Formula  Symmetry  Theory  G_VRH [GPa]  Aggregate Young's modulus Y (VRH) [GPa]  C11 [GPa]  C12 [GPa]  C13 [GPa]  C33 [GPa]
C₂TaTi  No. 123  PET-OMAD-S (machine-learned potential)  171.1  423.9  489.2  217.1  100.0  623.7